DFT (r2SCAN) predicts that orthorhombic ordered Hf₀.₂₅Zr₀.₂₅Ti₀.₅Si in Pmmm, #47 has a N(E) within ~0.2 eV of E_F of 0.510 states/eV per atom.